zinc-blende CdTe (F-43m), Sn on Cd's site, charge +2, atom: Cd with 4 Te at 2.81 to 2.96 Å, 4.7 Å from the defect / PBEsol ΔSCF on r2SCAN geometries (remark: such values missed their lab check, which had only other elements) / Cd 3d core-level shift relative to the perfect crystal 0.53 eV